DFT results

- a-Sb<sub>11</sub>Te<sub>50</sub>Se<sub>39</sub>: r²SCAN+rVV10 (remark: a learned potential made the glass) phonon heat capacity C<sub>v</sub>(100 K) in the harmonic approximation 0.188 kJ/(kg K), phonon heat capacity C<sub>v</sub>(150 K) in the harmonic approximation 0.209 kJ/(kg K), phonon heat capacity C<sub>v</sub>(200 K) in the harmonic approximation 0.218 kJ/(kg K), phonon heat capacity C<sub>v</sub>(250 K) in the harmonic approximation 0.222 kJ/(kg K), phonon heat capacity C<sub>v</sub>(300 K) in the harmonic approximation 0.225 kJ/(kg K), phonon heat capacity C<sub>v</sub>(400 K) in the harmonic approximation 0.227 kJ/(kg K)
- a-(Al<sub>2</sub>O<sub>3</sub>)<sub>0.361</sub>(GeO<sub>2</sub>)<sub>0.49</sub>(SrO)<sub>0.15</sub>: r²SCAN+rVV10 (remark: a learned potential made the glass) phonon heat capacity C<sub>v</sub>(500 K) in the harmonic approximation 0.731 kJ/(kg K), phonon heat capacity C<sub>v</sub>(600 K) in the harmonic approximation 0.765 kJ/(kg K)
- amorphous Al75Hf10Zr10La5 oxide: r²SCAN+rVV10 (remark: a learned potential made the glass) phonon heat capacity C<sub>v</sub>(100 K) in the harmonic approximation 0.179 kJ/(kg K), phonon heat capacity C<sub>v</sub>(150 K) in the harmonic approximation 0.299 kJ/(kg K), phonon heat capacity C<sub>v</sub>(200 K) in the harmonic approximation 0.402 kJ/(kg K), phonon heat capacity C<sub>v</sub>(250 K) in the harmonic approximation 0.485 kJ/(kg K), phonon heat capacity C<sub>v</sub>(300 K) in the harmonic approximation 0.550 kJ/(kg K), phonon heat capacity C<sub>v</sub>(400 K) in the harmonic approximation 0.637 kJ/(kg K)
- a-Si<sub>23</sub>B<sub>58</sub>N<sub>19</sub> (at.%, 2.611 g/cc): r²SCAN+rVV10 (remark: a learned potential made the glass) phonon heat capacity C<sub>v</sub>(100 K) in the harmonic approximation 0.202 kJ/(kg K), phonon heat capacity C<sub>v</sub>(150 K) in the harmonic approximation 0.399 kJ/(kg K), phonon heat capacity C<sub>v</sub>(200 K) in the harmonic approximation 0.589 kJ/(kg K), phonon heat capacity C<sub>v</sub>(250 K) in the harmonic approximation 0.758 kJ/(kg K), phonon heat capacity C<sub>v</sub>(300 K) in the harmonic approximation 0.900 kJ/(kg K), phonon heat capacity C<sub>v</sub>(400 K) in the harmonic approximation 1.11 kJ/(kg K)
- amorphous Ge10As5Te85: r²SCAN+rVV10 (remark: a learned potential made the glass) phonon heat capacity C<sub>v</sub>(500 K) in the harmonic approximation 0.207 kJ/(kg K), phonon heat capacity C<sub>v</sub>(600 K) in the harmonic approximation 0.208 kJ/(kg K)
- a-Ge<sub>9</sub>Se<sub>67</sub>S<sub>24</sub>: r²SCAN+rVV10 (remark: a learned potential made the glass) phonon heat capacity C<sub>v</sub>(500 K) in the harmonic approximation 0.362 kJ/(kg K), phonon heat capacity C<sub>v</sub>(600 K) in the harmonic approximation 0.365 kJ/(kg K)
- a-(SiO<sub>2</sub>)<sub>0.68</sub>(CaO)<sub>0.32</sub>: r²SCAN+rVV10 (remark: a learned potential made the glass) phonon heat capacity C<sub>v</sub>(100 K) in the harmonic approximation 0.287 kJ/(kg K), phonon heat capacity C<sub>v</sub>(150 K) in the harmonic approximation 0.438 kJ/(kg K), phonon heat capacity C<sub>v</sub>(200 K) in the harmonic approximation 0.559 kJ/(kg K), phonon heat capacity C<sub>v</sub>(250 K) in the harmonic approximation 0.655 kJ/(kg K), phonon heat capacity C<sub>v</sub>(300 K) in the harmonic approximation 0.733 kJ/(kg K), phonon heat capacity C<sub>v</sub>(400 K) in the harmonic approximation 0.849 kJ/(kg K)
- a-Si<sub>0.69</sub>Al<sub>0.31</sub>O<sub>0.487</sub>N<sub>0.905</sub>: r²SCAN+rVV10 (remark: a learned potential made the glass) phonon heat capacity C<sub>v</sub>(500 K) in the harmonic approximation 0.973 kJ/(kg K), phonon heat capacity C<sub>v</sub>(600 K) in the harmonic approximation 1.04 kJ/(kg K)
- a-(HfO<sub>2</sub>)<sub>0.682</sub>(Ta<sub>2</sub>O<sub>5</sub>)<sub>0.176</sub>(SiO<sub>2</sub>)<sub>0.141</sub>: r²SCAN+rVV10 (remark: a learned potential made the glass) phonon heat capacity C<sub>v</sub>(100 K) in the harmonic approximation 0.124 kJ/(kg K), phonon heat capacity C<sub>v</sub>(150 K) in the harmonic approximation 0.183 kJ/(kg K), phonon heat capacity C<sub>v</sub>(200 K) in the harmonic approximation 0.229 kJ/(kg K), phonon heat capacity C<sub>v</sub>(250 K) in the harmonic approximation 0.265 kJ/(kg K), phonon heat capacity C<sub>v</sub>(300 K) in the harmonic approximation 0.292 kJ/(kg K), phonon heat capacity C<sub>v</sub>(400 K) in the harmonic approximation 0.329 kJ/(kg K)
- a-(In<sub>2</sub>O<sub>3</sub>)<sub>0.279</sub>(ZnO)<sub>0.529</sub>(Ga<sub>2</sub>O<sub>3</sub>)<sub>0.191</sub>: r²SCAN+rVV10 (remark: a learned potential made the glass) phonon heat capacity C<sub>v</sub>(500 K) in the harmonic approximation 0.493 kJ/(kg K), phonon heat capacity C<sub>v</sub>(600 K) in the harmonic approximation 0.508 kJ/(kg K)
- a-(Al<sub>2</sub>O<sub>3</sub>)<sub>0.29</sub>(HfO<sub>2</sub>)<sub>0.551</sub>(La<sub>2</sub>O<sub>3</sub>)<sub>0.159</sub>: r²SCAN+rVV10 (remark: a learned potential made the glass) phonon heat capacity C<sub>v</sub>(100 K) in the harmonic approximation 0.145 kJ/(kg K), phonon heat capacity C<sub>v</sub>(150 K) in the harmonic approximation 0.220 kJ/(kg K), phonon heat capacity C<sub>v</sub>(200 K) in the harmonic approximation 0.280 kJ/(kg K), phonon heat capacity C<sub>v</sub>(250 K) in the harmonic approximation 0.327 kJ/(kg K), phonon heat capacity C<sub>v</sub>(300 K) in the harmonic approximation 0.362 kJ/(kg K), phonon heat capacity C<sub>v</sub>(400 K) in the harmonic approximation 0.407 kJ/(kg K)
- amorphous B46Al28Si26 oxynitride with 50% N: r²SCAN+rVV10 (remark: a learned potential made the glass) phonon heat capacity C<sub>v</sub>(500 K) in the harmonic approximation 1.09 kJ/(kg K), phonon heat capacity C<sub>v</sub>(600 K) in the harmonic approximation 1.18 kJ/(kg K)